According to r²SCAN+rVV10, rhombohedral TlAgSr2Br6 (R3) has an electron mass (in the ab plane) of 0.61 m_e and an electron mass (along c) of 2.0 m_e.
At the DFT (r2SCAN) level, tetragonal ordered Cu7In0.5Ga0.5 (P4/mmm) shows a resistivity times mean free path along worst axis of 8.80 ×10⁻¹⁶ Ω m².
According to r²SCAN+rVV10, tetragonal LaAuBi2 (P4/nmm) has a shear modulus of 23.6 GPa, a Young's modulus of 63.2 GPa, a Poisson ratio of 0.34, a density of 11.3 g/cm³, a hydrostatic bulk modulus of 66.3 GPa and a universal anisotropy index of 0.64.
According to DFT (r2SCAN), the 119Sn Mössbauer effect in tetragonal BaAu2SnSi (P4/nmm) has an isomer shift against CaSnO3 or SnO2 (Sn) of 2.29 mm/s, a quadrupole splitting (Sn) of 1.09 mm/s, a field gradient Vzz (Sn) of -13.1 ×10²¹ V/m² and a field gradient's asymmetry (Sn) of 0.00.
According to DFT (r2SCAN), tetragonal Sr2Cu6P5 (I4/mmm) has a mean Bader basin volume (Sr) of 16.4 Å³, a mean Bader basin volume (Cu) of 12.8 Å³ and a mean Bader basin volume (P) of 19.2 Å³.
At the DFT (r2SCAN) level, Nb5Sn2Ge (I4/mcm) shows a unscreened plasma energy of free electrons of 3.10 eV, a least unscreened plasma energy over polarisations of 2.90 eV, a lowest plasmon of 19.08 eV, a sunlight absorbed by an opaque piece of 43 %, a daylight through a 10 nm film of 22 % and a width of hyperbolic range of 0.00 eV.
According to r²SCAN+rVV10, rhombohedral COS (carbonyl sulfide) (R3m) has a volume of 20.3 Å³/atom.
At the r²SCAN+U level, monoclinic La2ScVO6 (P2_1/c) shows a bulk modulus of 171 GPa.
At the DFT (r2SCAN) level, orthorhombic SrLaAu4 (Immm) shows a states at the Fermi level of 0.64 per eV per atom.
According to hybrid DFT (HSE06), CsY5S8 (C2/m) has a calculated band gap of 3.09 eV.
At the r²SCAN+rVV10 level, triclinic C22H24N2O18 (P-1) shows an electrons per atom (filled shells, C 2p) of 2.5, a band centre from the valence band top (filled shells, C 2p) of -4.88 eV, an electrons per atom (filled shells, H 1s) of 0.5, a band centre from the valence band top (filled shells, H 1s) of -6.18 eV, an electrons per atom (filled shells, O 2p) of 4.7 and a band centre from the valence band top (filled shells, O 2p) of -3.25 eV.
At the DFT (r2SCAN) level, tetragonal SrRh2SnAs (P4/nmm) shows a permittivity at 633 nm (ε1) of -2.8 and a permittivity at 633 nm (ε2) of 12.
At the DFT (r2SCAN) level, Y2RhIrZn (Imm2) shows a permittivity at 633 nm (ε1) of 0.76 and a permittivity at 633 nm (ε2) of 15.
According to r²SCAN+U, rhombohedral FeSb3(PO4)6 (R3) has an electrons per atom (filled shells, P 3p) of 1.1, a band centre from the valence band top (filled shells, P 3p) of -5.38 eV, an electrons per atom (filled shells, O 2p) of 5.1 and a band centre from the valence band top (filled shells, O 2p) of -3.03 eV.
At the r²SCAN+rVV10 level, As2S3 (C2/m) shows an elastic constant (C44) of 37.5 GPa, an elastic constant (C55) of 16.2 GPa, an elastic constant (C66) of 13.7 GPa, an elastic constant (C15) of 1.6 GPa, an elastic constant (C25) of 2.1 GPa and an elastic constant (C35) of -6.5 GPa.
According to DFT (r2SCAN), La3Fe2 (C2/m) has an elastic constant (C44) of 14.8 GPa, an elastic constant (C55) of 11.2 GPa, an elastic constant (C66) of 12.9 GPa, an elastic constant (C15) of 0.7 GPa, an elastic constant (C25) of 1.5 GPa and an elastic constant (C35) of -1.2 GPa.